DFT results

Compound  Space group  Method  Result
Cu7P  Fm-3m, #225  r²SCAN  interband ε2 at 3 eV 7.9; interband ε2 at 5 eV 6.2
Au2GeSb  Pmmn  r²SCAN  interband ε2 at 3 eV 9.5; interband ε2 at 5 eV 6.1
Sc3Cu2Au  P4/mmm, #123  r²SCAN  interband ε2 at 0.5 eV 81; interband ε2 at 0.75 eV 33; interband ε2 at 1 eV 14; interband ε2 at 1.25 eV 7.4; interband ε2 at 1.5 eV 7.3; interband ε2 at 2 eV 6.0
PdPt4Au4  I4/mmm  r²SCAN  interband ε2 at 0.5 eV 76; interband ε2 at 0.75 eV 53; interband ε2 at 1 eV 41; interband ε2 at 1.25 eV 32; interband ε2 at 1.5 eV 26; interband ε2 at 2 eV 17
Ga2SnBi2  P4/mbm  r2SCAN+rVV10  interband ε2 at 3 eV 12; interband ε2 at 5 eV 2.2
Y3CS2  Immm  r²SCAN  interband ε2 at 3 eV 5.2; interband ε2 at 5 eV 6.0
Ta3WB4  Amm2, #38  r²SCAN  interband ε2 at 0.5 eV 51; interband ε2 at 0.75 eV 33; interband ε2 at 1 eV 29; interband ε2 at 1.25 eV 27; interband ε2 at 1.5 eV 27; interband ε2 at 2 eV 21
Ca7Sb3N2  I4/mmm, #139  r2SCAN+rVV10  interband ε2 at 3 eV 5.1; interband ε2 at 5 eV 11
SrPd9Ge3  C2/m, #12  r²SCAN  interband ε2 at 3 eV 10; interband ε2 at 5 eV 5.5
InGa2Te4  P-42m, #111  r2SCAN+rVV10  interband ε2 at 3 eV 9.2; interband ε2 at 5 eV 12
La2MgNi2  P4/mbm, #127  r²SCAN  interband ε2 at 0.5 eV 91; interband ε2 at 0.75 eV 53; interband ε2 at 1 eV 42; interband ε2 at 1.25 eV 33; interband ε2 at 1.5 eV 30; interband ε2 at 2 eV 18
Au6GeBi2  P-3m1, #164  r²SCAN  interband ε2 at 0.5 eV 64; interband ε2 at 0.75 eV 72; interband ε2 at 1 eV 48; interband ε2 at 1.25 eV 35; interband ε2 at 1.5 eV 33; interband ε2 at 2 eV 27
Pd8Ga2Se  C2/m  r²SCAN  interband ε2 at 3 eV 13; interband ε2 at 5 eV 5.7
RhGeO4  I41md  r²SCAN  interband ε2 at 0.5 eV 13; interband ε2 at 0.75 eV 13; interband ε2 at 1 eV 8.8; interband ε2 at 1.25 eV 5.2; interband ε2 at 1.5 eV 2.4; interband ε2 at 2 eV 2.5
Hf2MoIr  P4/mmm, #123  r²SCAN  interband ε2 at 3 eV 17; interband ε2 at 5 eV 14
VRh6Zn5  Cmmm, #65  r²SCAN  interband ε2 at 0.5 eV 65; interband ε2 at 0.75 eV 42; interband ε2 at 1 eV 35; interband ε2 at 1.25 eV 33; interband ε2 at 1.5 eV 33; interband ε2 at 2 eV 28
Ca2Au4Ga3Al  P-4m2, #115  r²SCAN  interband ε2 at 3 eV 5.7; interband ε2 at 5 eV 5.7
TaNiRuPt  Pmmm  r²SCAN  interband ε2 at 3 eV 27; interband ε2 at 5 eV 9.3
LaMgPd6  P4/mmm, #123  r²SCAN  interband ε2 at 0.5 eV 22; interband ε2 at 0.75 eV 26; interband ε2 at 1 eV 22; interband ε2 at 1.25 eV 20; interband ε2 at 1.5 eV 22; interband ε2 at 2 eV 17
PdCu5Au2  I4/mmm  r²SCAN  interband ε2 at 3 eV 7.9; interband ε2 at 5 eV 4.8
Ba3Pd3Ga8  Immm, #71  r²SCAN  interband ε2 at 0.5 eV 41; interband ε2 at 0.75 eV 30; interband ε2 at 1 eV 26; interband ε2 at 1.25 eV 23; interband ε2 at 1.5 eV 26; interband ε2 at 2 eV 23
Y2Pd3AuSi4  P-4m2, #115  r²SCAN  interband ε2 at 0.5 eV 33; interband ε2 at 0.75 eV 33; interband ε2 at 1 eV 25; interband ε2 at 1.25 eV 20; interband ε2 at 1.5 eV 13; interband ε2 at 2 eV 11
CaPd4In2Ga  R-3m, #166  r²SCAN  interband ε2 at 3 eV 8.4; interband ε2 at 5 eV 5.8
Ca3Ni2P3  Cmcm, #63  r²SCAN  interband ε2 at 3 eV 7.2; interband ε2 at 5 eV 6.1